Simulation summary

Formula; Space group; Functional; Volume magnetization μ_0M [T]
Eu3 F2 K9 O32 Si12; P-1; DFT (r2SCAN); 0.079